First-principles data

1. CdMn3Te4 [I-42m]: DFT-r2SCAN ρ 5.05 g/cm³, cohesive energy of the solid 3.06 eV per atom